First-principles data

PBEsol+D3(BJ) run on Al2InC (P63/mmc) finished: cell volume per atom = 14.3 Å³/atom